Calculated properties

Q: What does DFT-r2SCAN give for orthorhombic MnFeAl$_{12}$ (Amm2)?
A: The bulk modulus is 104 GPa.

Q: What does DFT-HSE06 give for La3Bi13Ti12O48 (P1)?
A: The calculated band gap is 3.76 eV.

Task: estimate the DFT-r2SCAN result for cubic Cs$_2$HgZnF$_6$ (Fm$\bar{3}$m).
Answer: mean Bader charge (Cs) 0.92 e, mean Bader charge (Hg) 1.30 e, mean Bader charge (Zn) 1.52 e and mean Bader charge (F) -0.78 e

Q: What does r2SCAN+rVV10 give for monoclinic Cs$_3$LiTh$_2$S$_6$ (C2/m)?
A: The distance to the next valence band is 0.00 eV.

Q: What does DFT-r2SCAN give for AgAsF6 (R-3)?
A: The field gradient Vzz (Ag) is -0.111 ×10²¹ V/m², the field gradient's asymmetry (Ag) is 0.00, the field gradient Vzz (As) is -0.161 ×10²¹ V/m², the field gradient's asymmetry (As) is 0.00, the quadrupole coupling size (As) is 1.21 MHz and the highest NQR line (As) is 0.605 MHz.

Q: What does DFT-r2SCAN give for the thulium rhodium boride TmRh4B4 (P42/nmc, #137)?
A: The electrons per atom (filled shells, Tm 5d) is 1.9, the band centre from the Fermi level (filled shells, Tm 5d) is -3.70 eV, the electrons per atom (filled shells, Rh 4d) is 8.1, the band centre from the Fermi level (filled shells, Rh 4d) is -3.64 eV, the electrons per atom (filled shells, B 2p) is 2.4 and the band centre from the Fermi level (filled shells, B 2p) is -4.85 eV.

Task: estimate the r2SCAN+rVV10 shifted to the HSE06 gap result for orthorhombic BaCaZnTe$_3$ (Cmcm).
Answer: refractive index at 589 nm (along a) 2.82, refractive index at 589 nm (along b) 2.79 and refractive index at 589 nm (along c) 2.82

Q: What does r2SCAN+rVV10 give for trigonal KAgSeCl$_6$ (P312)?
A: The electron density of states mass is 7.0 m_e, the effective density of conduction states at 300 K is 4.6e+20 per cm³, the distance to the next conduction band is 0.05 eV, the hole mass is 7.7 m_e, the hole density of states mass is 10 m_e and the effective density of valence states at 300 K is 8.5e+20 per cm³.

Q: What does DFT-r2SCAN give for orthorhombic NbNiRh (Amm2)?
A: The elastic constant (C11) is 372 GPa, the elastic constant (C12) is 187 GPa, the elastic constant (C13) is 158 GPa, the elastic constant (C22) is 244 GPa, the elastic constant (C23) is 226 GPa and the elastic constant (C33) is 328 GPa.

Task: estimate the DFT-r2SCAN result for monoclinic Cs$_2$Cu(SeO$_3$)$_2$ (C2/m).
Answer: nearest neighbours (Se–O) 1.67 Å, nearest neighbours (Cu–O) 1.93 Å and nearest neighbours (Cs–O) 2.91 Å

Q: What does r2SCAN+rVV10 give for Sr3SbAs (Pmmn)?
A: The distance to the next valence band is 0.04 eV.

Q: What does DFT-r2SCAN give for TiRu3Ga2 (P4/mmm)?
A: The elastic constant (C11) is 378 GPa, the elastic constant (C12) is 150 GPa, the elastic constant (C13) is 158 GPa, the elastic constant (C33) is 370 GPa, the elastic constant (C44) is 105 GPa and the elastic constant (C66) is 124 GPa.

Q: What does DFT-HSE06 give for tetragonal AgCoAsO$_4$ (I$\bar{4}$)?
A: The calculated least direct gap is 3.23 eV.

Q: What does DFT-r2SCAN give for tetragonal LaNb$_2$Ga$_4$ (I4/mmm)?
A: The electrons per atom (filled shells, Ga 4s) is 1.0, the band centre from the Fermi level (filled shells, Ga 4s) is -6.59 eV, the electrons per atom (filled shells, Ga 4p) is 2.1 and the band centre from the Fermi level (filled shells, Ga 4p) is -2.87 eV.

Q: What does DFT-HSE06 give for Y7PtS5 (Cmcm)?
A: The calculated band gap is 0.00 eV.

Experimentally, BaPdF4 (I4/mcm) has a density of 5.16 g/cm³ (KBrF4 type, X-ray).
Q: What does DFT-r2SCAN give for tetragonal BaPdF$_4$ (I4/mcm)?
A: The shear modulus is 13.8 GPa, the Young's modulus is 38.6 GPa, the Poisson ratio is 0.40, the density is 5.11 g/cm³, the hydrostatic bulk modulus is 61.6 GPa and the universal anisotropy index is 1.3.